Calculated properties

Calculations on the addition MoO2Cl2(g) + N2H4(g) → MoO(NH2NH)(OH)Cl2(g) with ωB97X-D3(BJ) yield a zero-point contribution to the reaction enthalpy of 6.5 kJ/mol.